formula  space group  functional  alloy formation enthalpy from the I4/mmm parent compounds YSc2N3 and InSc2N3 [meV atom⁻¹]
YInSc4N6  Cmmm  DFT-LDA  8.418